Simulation summary

We ran optB88-vdW//r2SCAN+rVV10 on the reaction O-[C5H13O2Si]* + MoO2Cl2 → O-MoO2Cl* + [C5H13O2Si]Cl at a full inhibitor layer of trimethoxy(propyl)silane (bound by Si(nPr)(OMe)3 + H* → SiC5H13O2* + CH4O; 0.7 per nm²) on SiOCH, modeled as methylated amorphous SiO$_{2}$ with 2.8 Si-CH$_{3}$ and 1.4 OH per nm² (in-plane cell area 1.45 nm²) (remark: not checked against measurements; one patch of a glass that a learned potential made; the slab may have a lower form) and found that its transition-state energy (relative to the separated reactants) is 0.75 eV, its activation barrier (from the adsorbed state) is 1.31 eV, its reaction energy (from the separated reactants to the adsorbed products) is -0.18 eV and its reaction energy (from the separated reactants to the separated products) is 0.77 eV.